First-principles data

Compound, Space group, System, Method, Formation energy [eV/atom], experiment
tetragonal rutile SnO2, -, -, MACE-MPA-0+D3(BJ) (machine-learned potential), -1.94, formation enthalpy -138.8 kcal/mol (rutile)
ordered WTe1.5S0.5, -, freestanding sheet, PET-OMAD-S (machine-learned potential), -0.22, -
HfZrSn3S5Se5, P3m1, -, PET-OMat-S+D3(BJ) (machine-learned potential), -0.89, -
double perovskite Sr2LiReO6, Fm-3m, -, LDA, -2.86, -
Nb2SC MAX phase, P63/mmc, -, GGA-PBEsol, -0.95, -
NbMoSe4, Cm, "freestanding sheet, 1 layer", vdW-DF-cx, -0.68, -
GeO2, P6_3/mmc, -, revPBE+D3(BJ), -1.27, GeO2 (phase not stated): formation enthalpy -580 kJ/mol (298 K)
Zr3Pd4Si2, P-62m, -, GGA-PBEsol, -0.89, -
ordered Hf0.5Ti0.5VO4, Pm, -, GGA-PBEsol, -2.83, -
TiW2, C2/m, -, GGA-PBE, -0.07, -
CaRuO3, I4/mcm, -, GGA-PBEsol, -1.86, -
HfVSe4, P2/m, -, PBE+D3(BJ), -0.96, -